crystal & space group & system & functional & result \\
\hline
SnSi5C6 & Cm & - & DFT (PBEsol) & length of lattice vector a 16.45 Å; unit-cell parameter b 3.158 Å; unit-cell edge length c 5.480 Å; volumetric mass density 4.098 g/cm³; mean nearest-neighbour (NN) spacing 1.896 Å; cell angle beta (conventional cell) 109.5 degrees \\
tetragonal SnHgSTe & P4/mmm, No. 123 & under 1.5 GPa pressure & DFT (PBE) & average DOS within approximately ±0.2 eV of the Fermi level 0.384 states/eV per atom; average Fermi velocity 6.783 10⁵ m/s \\